Calculated properties

r2SCAN+rVV10 gives the band of the O-H stretch of hydrogen-bonded OH bonded to Si (one mode per cell) at the reacting site before the step O-H* + (O)2MoCl3* → (O)3MoCl2* + HCl (earlier: MoCl5 binds at O-H and loses Cl as HCl, then the grafted group loses Cl as HCl to another O-H) on amorphous SiO2 with 4.1 OH per nm² (1.5 nm² cell) (remark: one small patch, and a learned potential made the glass) a ⟨d⟩ of the stretching bonds of 0.972 Å and a HB length (H...O) of 2.01 Å.